Simulation summary

According to DFT (PBEsol), Zr3Si3P8 (space group #174) (external pressure of 5 GPa) has a density of states within about 0.4 eV of the Fermi level of 0.378 states/eV per atom.